Simulation summary

BiTe (space group Fm-3m, cubic) by HSE06 -> calculated band gap E_g 0.00 eV
Au6MnTi (space group P4/mmm, tetragonal) by WC -> D(E) averaged from about 0.2 eV below to about 0.2 eV above E_F 0.793 states/eV per atom, spin polarization P close to the Fermi level -0.53 %, max. atomic spin moment m_s 4.011 μB
C16H10CdN4S4 (space group C2, monoclinic) by HSE06+D3(BJ) -> calculated band gap E_g 3.53 eV
CZr2 (space group P-3m1, trigonal) by r2SCAN -> bulk modulus B_0 125 GPa